## GeO4Pt in Fdd2
HSE06 results
calculated smallest direct band-gap energy Eg,dir: 2.86 eV

## barium molybdenum oxide BaMoO4 in P21/c
r2SCAN+U results
shear modulus G: 26 GPa
modulus of elasticity: 67 GPa

## H8Nb2Sc2Sn2Zr in P4/mmm, (104) slab
r2SCAN results
surface energy: 1.04 J/m2

## lutetium yttrium carbide Lu2Y2C3 in I213, temperature: 600, bands: hse06, carriers: holes, doping: 19
AMSET without the carriers' screening of phonons (r2SCAN's bands fitted to HSE06's, with spin-orbit coupling) results
p-type carrier mobility at 600 K computed with AMSET: 58 cm2/V·s
μh (AMSET, 600 K, second-best axis): 58 cm2/V·s
Fröhlich scattering fraction for holes in the impurity-free crystal at 600 K: 96 %
polar optical phonon scattering rate of holes in the pure crystal at 600 K: 92.7 per ps
AMSET-calculated mobility at 600 K for a hole concentration of 10¹⁹ cm⁻³: 55 cm2/V·s
AMSET electrical conductivity at 600 K for a hole concentration of 10¹⁹ cm⁻³: 89 S/cm

## ordered BeSe0.5S0.5 in I-42d, temperature: 300
r2SCAN results
largest principal value of the r2SCAN BTE lattice thermal conductivity tensor at 300 K: 60.96 W/(m K)
isotope-pure κph at T = 300 K, averaged over directions (BTE, r2SCAN): 66.53 W/(m K)
r2SCAN BTE 4ph share of heat-carrying phonon scattering at T = 300 K: 3.5 %
phonon mean-free-path at a normalised accumulated thermal conductivity of 0.5 at 300 K (Peierls–Boltzmann equation, r²SCAN): 305.6 nm
κph,a (300 K, r2SCAN BTE): 52.37 W/(m K)
κL along b at 300 K (r2SCAN, phonon BTE): 52.37 W/(m K)

## copper zinc oxide Cu2ZnO3 in I-4m2
r2SCAN+U results
shear modulus G: 26 GPa
modulus of elasticity: 74 GPa

## CsBa2I5 in Cmcm
HSE06 results
net spin moment: 0.00 μB per atom

## TiV10RuSi4 in I-42m
r2SCAN results
bulk modulus B: 206 GPa

## InSbS3 in P21/m
HSE06+D3 results
Raman scattering efficiency of the strongest peak above 50 cm⁻¹ (HSE06): 4029.0 10⁻⁹ per cm and steradian
HSE06-calculated total Raman efficiency S_tot for shifts above 50 cm⁻¹ without LO lines: 23006.3 10⁻⁹ per cm and steradian
fraction of the total integrated Raman intensity in the strongest peak (HSE06): 18 %
highest Γ-point phonon frequency without LO–TO splitting (HSE06): 345 cm⁻¹

## zirconium tungsten nitride ZrW2N4 in Pbcn, non-spin-polarized
r2SCAN results
formation energy per atom: -1.13 eV per atom

## rubidium ruthenium oxide RbRu2O6 in Fd-3m
r2SCAN results
formation energy per atom: -1.20 eV per atom

## GeLi3MgP3 in Cc, (22-1) slab
r2SCAN results
remark: may be polar
surface energy: 0.74 J/m2